Computed values

Within MACE-MPA-0 (machine-learned potential), Sr₂PtAl in R3m, no. 160 (+1% [112̄0] uniaxial strain) (remark: without LO-TO splitting) is found to have a highest-frequency Γ mode without LO–TO splitting of 270 cm⁻¹.